Simulation summary

CaSn (Cmcm) | r2SCAN+rVV10 | density: 4.41 g/cm³ | energy above competing phases: -46 meV/atom | cohesive energy: 3.61 eV/atom | states at Fermi level: 0.41 per eV per atom